Simulation summary

r2SCAN+rVV10 gives the reaction PH3(g) → PH2* + H* (dissociative adsorption) at the two atoms of the upper terrace's last dimer (bare Si and bare Si) on clean Si(001)-2×1 with rebonded SB steps (4.73 nm² cell) (remark: a bare dimer is flat rather than buckled in some state; a structure isn't fully relaxed; other bonds change too; the steps were kept buckled, though a level form with spins is lower in some methods) a ZPE(product) − ZPE(separated reactants) of 0.06 eV. r2SCAN+rVV10 gives the etch step (*Ge)2(*SiH)GeH + H(g) → (*Ge)2GeH2 + *SiH• (H• breaking the Ge-Si dimer bond, from the Ge side) on Si$_{0.5}$Ge$_{0.5}$(100)-(2×1) slab with every dimer atom bonded to a single H (lateral cell area of 1.22 nm²) (remark: one random arrangement of the alloy) a ZPVE correction to ΔE$_{rxn}$ (product relative to separated reactants) of 0.17 eV.